DFT results

Cd3Hg2SeTe4 (space group R3m) was studied in DFT-HSE06, where its m_e* equals 0.05 mₑ. Within DFT-r2SCAN, Tl3PS3 (space group R3m, no. 160) (remark: without LO-TO splitting) is found to have a highest phonon wavenumber at q = 0 (without LO–TO splitting) of 437 1/cm.